Computed values

amorphous Hf54Mg38Sr8 oxynitride with 6% N was studied in r2SCAN+rVV10 (remark: a learned potential made the glass; this method failed its lab check; its conductivities tend to be low), where its thermal conductivity at 100 K from Allen-Feldman theory equals 0.391 W/m-K, its thermal conductivity at 150 K from Allen-Feldman theory equals 0.551 W/m-K, its thermal conductivity at 200 K from Allen-Feldman theory equals 0.671 W/m-K, its thermal conductivity at 250 K from Allen-Feldman theory equals 0.756 W/m-K, its thermal conductivity at 400 K from Allen-Feldman theory equals 0.891 W/m-K and its thermal conductivity at 500 K from Allen-Feldman theory equals 0.931 W/m-K.
Selenium substituting for zirconium in amorphous Zr–O (33.3 at.% Zr and 66.7 at.% O) (mean over sites, Fermi level at the valence band's top, against trigonal Se and ω-Zr) was studied in DFT (r2SCAN) (remark: the same calculation in HSE06 failed its lab check; a learned potential made the glass), where its E_form for charge state +2 equals 8.07 eV, its E_form for charge state +1 equals 9.19 eV, its E_form for charge state 0 equals 9.48 eV and its E_form for charge state -1 equals 12.39 eV.